DFT results

We ran LAK on r2SCAN geometries on a Zn atom (bonded to 4 O; 2.78 Å from the defect) at an O vacancy holding one H (charge -1; as H on metal; the missing O was bonded to 1 Ga and 3 Zn; nearest metals Zn at 2.0 Å, Ga at 2.0 Å, In at 2.1 Å, Zn at 2.8 Å and Ga at 2.9 Å) in amorphous InGaZnO4 (cooled at 3 K/ps) (remark: such values missed their lab check; a learned potential made the glass; metals trap two of the electrons, and in HSE06 such forms are almost never as stable as charge +1) and found that its ⁶⁷Zn NMR quadrupolar coupling parameter C_Q is -29.8 MHz.